Computed values

## SrCaTiO4 (No. 129)
r2SCAN results
E_form: -3.34 eV/atom

## LaGdBe2O5 (No. 2)
r2SCAN results
E_form: -3.34 eV/atom

## Te15Br2Cl2 (No. 1)
r2SCAN+rVV10 results
E_form: -0.10 eV/atom

## Ba2Mn4AsP3 (No. 99)
r2SCAN results
E_form: -1.03 eV/atom

## Cs3FeO3 (No. 189)
r2SCAN results
E_form: -1.42 eV/atom

## Na4TiFe2As4 (No. 121)
r2SCAN+rVV10 results
E_form: -0.50 eV/atom

## NaRh6AlSi3 (No. 187)
r2SCAN results
E_form: -0.71 eV/atom

## YRh8 (No. 139)
PBE results
E_form: -0.12 eV/atom